formula  space group  case  theory  remark  work function Φ [eV]
TiW4 (110)  I4/m, No. 87  film thickness 19.9 Å  DFT (PBEsol)  -  4.19
PtAg5  P4/mmm  (110) surface, 4.0 Å film  r²SCAN+SOC  -  4.65
HfCuSiAs (100)  P4/nmm, No. 129  film thickness 7.2 Å  r²SCAN+SOC  -  4.65
LaPdZnGe2 (100)  I-4m2, No. 119  film thickness 6.3 Å  MS-PBEl  doubtful: the cell's symmetry or starting geometry may have kept it from a lower structure  3.88